silicon contacted by amorphous Ti0.33Si0.67 (sample 1) with S in place of Si at site 1 of plane 2 (4 neighboring Si atoms) by r2SCAN meta-GGA => volume added by the dopant 1.37 Å³, energy left once the dopant is taken out -9e-05 eV, volume change left once the dopant is taken out, in size 0.13 Å³
Ga-doped a-Ti0.50(Si,Ge)0.50/Si0.5Ge0.5 contact stack (sample 3, dopant substituted for Ge at site 13 of the amorphous film, local environment of 8 Ti and 1 Si) by r2SCAN meta-GGA => volume added by the dopant 0.391 Å³, energy left once the dopant is taken out 0.00083 eV, volume change left once the dopant is taken out, in size 0.083 Å³